Computed values

- HfTaAlC (P-3m1), -2.4% uniaxial strain along [0001]: PET-MAD-S 1.6 (machine-learned potential) volume 15.1 A^3/atom
- cubic CrN: PBE (remark: not the ground state) lattice parameter a 4.151 Å, crystallographic density D_x 6.128 g/cc, average nearest-neighbor distance ⟨d_NN⟩ 2.076 Å, smallest first-neighbour distance of nitrogen 2.076 Å, longest N–neighbour distance in the first coordination sphere 2.076 Å [experiment: a = 4.14 Å (X-ray diffraction), density = 6.14 g/cm³ (cubic, theoretical)]
- Hf₆Mn₁₆GeSi₆ (No. 160): PBE maximum local spin moment 2.000 μ_B
- CoCO₃ (No. 167), at the lattice parameters of MnCO₃: r2SCAN net spin moment 0.00 μB per atom
- Ge2SeTe (Cm), -1% biaxial strain in the (010) plane: PBE0@PBE computed minimum direct band gap 1.486 eV
- HfSiC2 (P63mc), P3m1 order with 50% unlike pairs: PBE (remark: doubtful: it includes the strain energy of another functional's geometry) total energy with respect to the P3m1 configuration with 25% unlike-atom pairs 61.23 meV per atom
- SrCu2N2 (P2/m), +0.75% biaxial strain in the (010) plane: r2SCAN+D3(BJ) density of states within about 0.2 eV of the Fermi energy 0.619 states/eV per atom
- Sc₅AlN₆ (No. 157): SevenNet-l3i5 (machine-learned potential) C44 117.6 GPa, Poisson's ratio (Hill) 0.321, aggregate compressional wave velocity V_P 7.816 km s⁻¹, aggregate shear-wave velocity V_S 4.014 km s⁻¹, Debye temperature (elastic) 569.2 K